Simulation summary

α-cristobalite SiO2(101) surface with 4.9 single silanol groups per nm², band of the O-H stretch of weakly hydrogen-bonded OH bonded to Si (the lower in wavenumber of 2 such; 4 modes per cell) at the reacting site before the step O-H* + MoOCl4 → O-MoOCl3* + HCl, cell area 1.6 nm² by rev-vdW-DF2 (remark: such values missed their lab check in r2SCAN+rVV10) => intensity-weighted band centre (harmonic) 3538 1/cm
clean Si(111)-2×2 with adatoms, band of the symmetric Ge-H stretch of GeH3 bonded to Si (2 modes per cell) at the reacting site after the step Ge2H6(g) → GeH3* + GeH3* (at an adatom and the nearest rest atom (bare Si and bare Si)), 1.5 nm² cell by rev-vdW-DF2 (remark: the product may have lower forms) => intensity-weighted band centre (harmonic) 2035 1/cm